We ran BEEF-vdW on rev-vdW-DF2 geometries on an ordered monolayer of the carboxylic acid C8H8O2 (R-COOH → RCOO* + H*, R = benzyl, H* on a surface anion) on rutile SnO<sub>2</sub>, clean (110) surface (remark: not checked against measurements; sensitive to the slab's thickness; a small difference, which magnifies errors; at one density or more, not every molecule is bonded to the surface; at one density or more, protons moved, so the layer isn't quite the equation's product) and found that its reaction energy per added molecule (on going from 3.11 to 4.66 per nm², negative if favourable) is -0.2 eV.
When an ordered monolayer of the alkyne C14H26 (C-H* + R-C≡CH → C-CH=CHR*, R = dodecyl) on H-covered diamond(111) with one H per top C site is calculated with rev-vdW-DF2 (remark: not checked against measurements; a small difference, which magnifies errors), the reaction energy per added molecule (on going from 3.65 to 4.56 per nm², negative if favourable) is -2.5 eV and the reaction energy per added molecule (on going from 4.56 to 5.21 per nm², negative if favourable) is -2.0 eV.
We ran BEEF-vdW on rev-vdW-DF2 geometries on an ordered monolayer of the sulfonic acid C18H38O3S (R-SO3H → RSO3* + H*, R = octadecyl, H* on a surface anion) on rutile GeO<sub>2</sub>, clean (110) surface (remark: not checked against measurements; sensitive to the slab's thickness; a small difference, which magnifies errors) and found that its reaction energy per added molecule (on going from 2.80 to 3.74 per nm², negative if favourable) is -1.3 eV.
We ran rev-vdW-DF2 on an ordered monolayer of the phosphonic acid C4H11O3P (R-PO(OH)2 → RPO3H* + ½ H2, R = butyl) on clean θ-TaN(0001) slab terminated in Ta (remark: not checked against measurements; the uncoated surface has a lower, rebuilt form; a small difference, which magnifies errors; at one density or more, a head's P has sunk onto the metal, so it's no plain phosphonate; at one density or more, a proton has passed between the heads, so the equation gives their average form; at one density or more, a packing that reacted further is lower, so the layer may not last) and found that its reaction energy per added molecule (on going from 3.36 to 3.84 per nm², negative if favourable) is -6.2 eV.
We ran BEEF-vdW on rev-vdW-DF2 geometries on an ordered monolayer of the sulfonic acid C6H6O3S (R-SO3H → RSO3* + ½ H2, R = phenyl) on bare Rh(111) (remark: not checked against measurements; a small difference, which magnifies errors) and found that its reaction energy per added molecule (on going from 3.22 to 4.02 per nm², negative if favourable) is -1.7 eV and its reaction energy per added molecule (on going from 4.02 to 4.60 per nm², negative if favourable) is 0.8 eV.
We ran rev-vdW-DF2 on an ordered monolayer of the sulfonic acid C8H18O3S (R-SO3H → RSO3* + ½ H2, R = octyl) on clean gold (111) surface (remark: not checked against measurements; without the herringbone reconstruction; a small difference, which magnifies errors) and found that its reaction energy per added molecule (on going from 3.43 to 3.92 per nm², negative if favourable) is -1.0 eV and its reaction energy per added molecule (on going from 3.92 to 4.58 per nm², negative if favourable) is -1.1 eV.
When an ordered monolayer of the thiol C11H25NS (R-SH → RS* + ½ H2, R = 11-aminoundecyl) on pristine NiAl(110) is calculated with rev-vdW-DF2 (remark: not checked against measurements; a small difference, which magnifies errors), the reaction energy per added molecule (on going from 3.46 to 4.33 per nm², negative if favourable) is -2.0 eV.
When an ordered monolayer of the phosphonic acid C12H11O3P (R-PO(OH)2 → RPO3H* + H*, R = biphenyl-4-yl, H* on a surface anion) on pristine AlN(10-10) is calculated with optB88-vdW on rev-vdW-DF2 geometries (remark: not checked against measurements; a small difference, which magnifies errors; at one density or more, protons moved, so the layer isn't quite the equation's product; at one density or more, the molecules pull a cation off the surface, and may etch it), the reaction energy per added molecule (on going from 3.24 to 4.32 per nm², negative if favourable) is -3.6 eV.
When an ordered monolayer of the thiol C18H38S (R-SH → RS* + ½ H2, R = octadecyl) on pristine TiC(100) is calculated with optB88-vdW on rev-vdW-DF2 geometries (remark: not checked against measurements; a small difference, which magnifies errors), the reaction energy per added molecule (on going from 3.57 to 4.29 per nm², negative if favourable) is -1.7 eV and the reaction energy per added molecule (on going from 4.29 to 5.36 per nm², negative if favourable) is -2.4 eV.
When an ordered monolayer of the thiol C10H5F17S (R-SH → RS* + ½ H2, R = 1H,1H,2H,2H-perfluorodecyl) on pristine ZrN(100) is calculated with r2SCAN+rVV10 on rev-vdW-DF2 geometries (remark: not checked against measurements; a small difference, which magnifies errors), the reaction energy per added molecule (on going from 2.73 to 3.18 per nm², negative if favourable) is -2.0 eV and the reaction energy per added molecule (on going from 3.18 to 3.82 per nm², negative if favourable) is -2.7 eV.
When an ordered monolayer of the carboxylic acid C12H24O2 (R-COOH → RCOO* + ½ H2, R = undecyl) on bare Ag(111) is calculated with optB88-vdW on rev-vdW-DF2 geometries (remark: not checked against measurements; a small difference, which magnifies errors), the reaction energy per added molecule (on going from 3.97 to 4.63 per nm², negative if favourable) is -1.5 eV and the reaction energy per added molecule (on going from 4.63 to 5.56 per nm², negative if favourable) is -2.1 eV.
We ran BEEF-vdW on rev-vdW-DF2 geometries on an ordered monolayer of the phosphonic acid C7H9O3P (R-PO(OH)2 → RPO3H* + ½ H2, R = benzyl) on clean platinum (111) surface (remark: not checked against measurements; a small difference, which magnifies errors; at one density or more, includes a rearrangement of the surface) and found that its reaction energy per added molecule (on going from 3.75 to 4.28 per nm², negative if favourable) is 1.2 eV.